Calculated properties

Compound; Symmetry; System; Functional; Remark; Result
tetragonal PbCaFe2O6; P4/mmm, No. 123; -; SevenNet-l3i5 (machine-learned potential); without LO-TO splitting; highest phonon wavenumber at q = 0 (without LO–TO splitting) 503 cm⁻¹
trigonal Pb2GeSe3; P3m1, No. 156; 17% unlike-species pairs, P3m1 ordering; revPBE; doubtful: the gap is so narrow that the bands may be crossed or inverted; calculated energy band gap 0.0 eV